Computed values

1. Hf2NbFe in #123: DFT (r2SCAN) magnitude of the spin contribution to the hafnium magnetic moment in the presence of SOC 0.15 μ_B, magnitude of the spin contribution to the iron magnetic moment in the presence of SOC 1.29 μ_B, spin contribution to the total magnetic moment with SOC 0.54 μB per formula unit
2. CsTl2NpCl6 in #14: r²SCAN+U magnitude of the spin contribution to the neptunium magnetic moment in the presence of SOC 3.58 μ_B, spin contribution to the total magnetic moment with SOC 3.88 μB per formula unit
3. NaAc2MnO6 in #14: r²SCAN+U magnitude of the spin contribution to the manganese magnetic moment in the presence of SOC 2.53 μ_B, magnitude of the spin contribution to the oxygen magnetic moment in the presence of SOC 0.14 μ_B, spin contribution to the total magnetic moment with SOC 2.04 μB per formula unit
4. Fe2Ni3Ir in #11: DFT (r2SCAN) magnitude of the spin contribution to the iron magnetic moment in the presence of SOC 3.14 μ_B, magnitude of the spin contribution to the nickel magnetic moment in the presence of SOC 0.83 μ_B, magnitude of the spin contribution to the iridium magnetic moment in the presence of SOC 0.70 μ_B, spin contribution to the total magnetic moment with SOC 9.08 μB per formula unit
5. La3CoTe in P63/m: r²SCAN+rVV10 magnitude of the spin contribution to the cobalt magnetic moment in the presence of SOC 1.41 μ_B, spin contribution to the total magnetic moment with SOC 2.84 μB per formula unit
6. CsRb3Np2S6 in #12: r²SCAN+rVV10 magnitude of the spin contribution to the neptunium magnetic moment in the presence of SOC 2.70 μ_B
7. LiAcMn2H8 in R-3: DFT (r2SCAN) magnitude of the spin contribution to the manganese magnetic moment in the presence of SOC 3.30 μ_B
8. Mn6CoIr in #38: DFT (r2SCAN) magnitude of the spin contribution to the cobalt magnetic moment in the presence of SOC 1.64 μ_B, magnitude of the spin contribution to the iridium magnetic moment in the presence of SOC 0.33 μ_B, spin contribution to the total magnetic moment with SOC 8.66 μB per formula unit
9. TlHgMnCl5 in #15: r²SCAN+U+rVV10 magnitude of the spin contribution to the manganese magnetic moment in the presence of SOC 4.32 μ_B
10. HfZrTiIr in Imm2: DFT (r2SCAN) magnitude of the spin contribution to the zirconium magnetic moment in the presence of SOC 0.19 μ_B, magnitude of the spin contribution to the titanium magnetic moment in the presence of SOC 0.46 μ_B
11. HfTi2Sn in #63: DFT (r2SCAN) magnitude of the spin contribution to the titanium magnetic moment in the presence of SOC 0.72 μ_B
12. EuAu2GeSi in #107: DFT (r2SCAN) magnitude of the spin contribution to the europium magnetic moment in the presence of SOC 6.75 μ_B
13. Hf4VZn3 in #123: DFT (r2SCAN) magnitude of the spin contribution to the vanadium magnetic moment in the presence of SOC 2.20 μ_B
14. FeNiIr2 in #119: DFT (r2SCAN) magnitude of the spin contribution to the iron magnetic moment in the presence of SOC 3.14 μ_B, magnitude of the spin contribution to the nickel magnetic moment in the presence of SOC 0.59 μ_B, magnitude of the spin contribution to the iridium magnetic moment in the presence of SOC 0.20 μ_B, spin contribution to the total magnetic moment with SOC 3.96 μB per formula unit
15. Li2TlNp3Se6 in #12: r²SCAN+rVV10 magnitude of the spin contribution to the neptunium magnetic moment in the presence of SOC 3.56 μ_B
16. CoVTe2 in #14: r²SCAN+rVV10 magnitude of the spin contribution to the cobalt magnetic moment in the presence of SOC 1.67 μ_B, magnitude of the spin contribution to the vanadium magnetic moment in the presence of SOC 1.85 μ_B